Simulation summary

[DFT-r2SCAN] orthorhombic Ba3Pd9Sn2 (Immm, no. 71): plasma frequency = 2.94 eV, rms Fermi velocity = 4.97 ×10⁵ m/s, resistivity times mean free path = 30.7 ×10⁻¹⁶ Ω m², lowest plasma frequency = 1.39 eV, highest plasma frequency = 3.88 eV, resistivity times mean free path along best axis = 19.3 ×10⁻¹⁶ Ω m²
[DFT-r2SCAN] orthorhombic InLa6Zn5 (Cmmm, no. 65): unscreened plasma energy of free electrons = 3.30 eV, least unscreened plasma energy over polarisations = 3.21 eV, lowest plasmon = 11.69 eV, plasmonic quality −ε1/ε2 at 633 nm = 0.19, sunlight absorbed by an opaque piece = 38 %, daylight through a 10 nm film = 21 %
[r²SCAN+U] monoclinic NiO4ScZn (C2/c, no. 15): mean Bader basin volume (Zn) = 10.8 Å³, mean Bader basin volume (Ni) = 7.8 Å³, mean Bader basin volume (Sc) = 8.0 Å³, mean Bader basin volume (O) = 12.3 Å³
[DFT-r2SCAN] triclinic AlNiZr2 (P-1, no. 2): elastic constant (C45) = 2.7 GPa, elastic constant (C46) = -2.2 GPa, elastic constant (C56) = 0.6 GPa
[DFT-HSE06] orthorhombic La8Nb7O22 (Ccc2, no. 37): calculated band gap = 0.00 eV
[DFT-r2SCAN] cubic AgMg2Sc (F-43m, no. 216): formation energy = -0.14 eV/atom
[DFT-r2SCAN] Zr2NiPdAg2In2 (P-4m2): reflectance (450 nm) = 44 %, reflectance (550 nm) = 42 %, reflectance (633 nm) = 43 %, reflectance (650 nm) = 44 %
[DFT-r2SCAN] trigonal LaO6RuSc (P312, no. 149): Curie temperature = 246 K, mean field temperature = 316 K, Curie Weiss temperature = 316 K, magnon bandwidth = 129 meV
[DFT-r2SCAN] rhombohedral Ga7Sn6 (R-3m, no. 166): resistivity times mean free path along worst axis = 15.2 ×10⁻¹⁶ Ω m²
[DFT-r2SCAN] monoclinic AuInZn11 (C2/m, no. 12): states at Fermi level with spin-orbit coupling = 0.28 per eV per atom
[DFT-r2SCAN] ZrNiIrZn (I-4m2): quadrupole coupling size (Ni) = 3.10 MHz, highest NQR line (Ni) = 1.55 MHz, field gradient Vzz (Zn) = -0.63 ×10²¹ V/m², field gradient's asymmetry (Zn) = 0.00, quadrupole coupling size (Zn) = 1.87 MHz, highest NQR line (Zn) = 0.560 MHz
[DFT-r2SCAN] hexagonal BaPd3Si2 (P6/mmm, no. 191): absorption of a small sphere in water (400 to 700 nm) = 24 μm²/μm³, absorption of a small sphere in water (700 to 1350 nm) = 9.1 μm²/μm³
[DFT-r2SCAN] trigonal Ga2LaRh2Y (P-3m1, no. 164): mean Bader basin volume (La) = 22.6 Å³, mean Bader basin volume (Y) = 14.9 Å³, mean Bader basin volume (Rh) = 25.4 Å³, mean Bader basin volume (Ga) = 18.7 Å³
[DFT-r2SCAN] SrAg2Ga (P63/mmc): resistivity times mean free path along worst axis = 33.6 ×10⁻¹⁶ Ω m²
[r²SCAN+rVV10] triclinic NaCmBr4 (P-1, no. 2): electron density of states mass = 24 m_e, effective density of conduction states at 300 K = 2.9e+21 per cm³, distance to the next conduction band of its spin = 0.04 eV, hole mass = 3.8 m_e, hole density of states mass = 4.2 m_e, effective density of valence states at 300 K = 2.2e+20 per cm³
[DFT-r2SCAN] orthorhombic N4Na2ReY (I2_12_12_1, no. 24): electron density of states mass = 0.94 m_e, effective density of conduction states at 300 K = 2.3e+19 per cm³, distance to the next conduction band = 0.94 eV, hole mass = 3.3 m_e, hole density of states mass = 7.1 m_e, effective density of valence states at 300 K = 4.7e+20 per cm³